Calculated properties

According to r2SCAN, orthorhombic V12CoSn3 (space group Pmmm, No. 47) has a net moment of 0.00 μB/atom. At the r2SCAN level, monoclinic Ag2OF2 (space group C2/m, No. 12) shows a mean Bader charge (Ag) of 0.82 e, a mean Bader charge (O) of -0.15 e and a mean Bader charge (F) of -0.74 e. According to r2SCAN, monoclinic CaNiCu (space group Cm, No. 8) has a shear modulus of 32.7 GPa, a Young's modulus of 86.0 GPa, a Poisson ratio of 0.32, a density of 5.29 g/cm³, a hydrostatic bulk modulus of 76.1 GPa and a universal anisotropy index of 1.1. At the r²SCAN+rVV10 level, CsEr6CI12 (space group R-3) (remark: 4f levels left out) shows a calculated least direct gap of 0.65 eV and a calculated band gap with spin-orbit coupling of 0.63 eV. At the r2SCAN level, monoclinic Ca3Cu3Ga8 (space group C2/m, No. 12) shows a unscreened plasma energy of free electrons of 4.41 eV, a least unscreened plasma energy over polarisations of 3.76 eV, a lowest plasmon of 13.54 eV, a plasmonic quality −ε1/ε2 at 633 nm of 0.60, a sunlight absorbed by an opaque piece of 32 % and a daylight through a 10 nm film of 21 %. According to r2SCAN, tetragonal Sc4Pt5In (space group P4/mmm, No. 123) has an interband ε2 (0.5 eV) of 97, an interband ε2 (0.75 eV) of 25, an interband ε2 (1 eV) of 16, an interband ε2 (1.25 eV) of 10, an interband ε2 (1.5 eV) of 8.4 and an interband ε2 (2 eV) of 9.4. At the r2SCAN level, tetragonal Hf2Ni2Pd2InAl (space group P-4m2, No. 115) shows a plasma frequency of 4.30 eV, a rms Fermi velocity of 4.37 ×10⁵ m/s, a resistivity times mean free path of 12.0 ×10⁻¹⁶ Ω m², a lowest plasma frequency of 4.25 eV, a highest plasma frequency of 4.32 eV and a resistivity times mean free path along best axis of 11.6 ×10⁻¹⁶ Ω m². According to r2SCAN, palladseite (Pd17Se15) has a states at the Fermi level per eV per atom of its element (Pd 4d) of 0.39 and a states at the Fermi level per eV per atom of its element (Se 4p) of 0.37. At the r2SCAN level, CuV2O6 (space group P-1) shows a bulk modulus of 42 GPa. At the r2SCAN level, triclinic Mg2Nb2O7 (space group P-1, No. 2) shows a bulk modulus of 84 GPa. At the r2SCAN level, monoclinic Sr3Be2O5 (space group P21/c, No. 14) shows a bulk over shear modulus of 1.50, a longitudinal sound speed of 5.67 km/s, a transverse sound speed of 3.37 km/s, a mean sound speed of 3.73 km/s, a Debye temperature of 462 K and a minimum lattice thermal conductivity of 1.2 W/(m K). According to r2SCAN, hexagonal Sc3Au2In3 (space group P-62m, No. 189) has an electrons per atom (filled shells, Sc 3d) of 1.9, a band centre from the Fermi level (filled shells, Sc 3d) of -2.19 eV, an electrons per atom (filled shells, Au 5d) of 9.5, a band centre from the Fermi level (filled shells, Au 5d) of -5.51 eV, an electrons per atom (filled shells, In 5s) of 1.2 and a band centre from the Fermi level (filled shells, In 5s) of -5.88 eV.